1. RbIrH$_{2}$Cl$_{8}$ (P$\bar{1}$, No. 2): r²SCAN+rVV10 H quadrupolar coupling magnitude 0.134 MHz, frequency of the uppermost H NQR line 0.101 MHz